Simulation summary

rutile GeO2 (P42/mnm) with Mo on 6.25% of the Ge sites (2.2×10²¹ cm⁻³), periodic array of neutral dopants, at the undoped r2SCAN lattice, no spin-orbit coupling; TASK on r²SCAN geometries (remark: not checked against measurements); computed mean energy of the lowest majority-channel dopant-induced gap band relative to the valence-band maximum 1.27 eV; computed lower edge of the lowest majority-spin in-gap impurity band relative to the VBM 1.17 eV; computed upper band edge of the lowest majority-channel dopant band within the bandgap, referenced to the VBM 1.35 eV; filling fraction of the lowest in-gap impurity band in the majority spin channel 100 %; PDOS weight on Mo of the lowest majority-spin in-gap impurity state 80 %; molybdenum-neighbour weight of the lowest majority-spin impurity band in the gap 7 %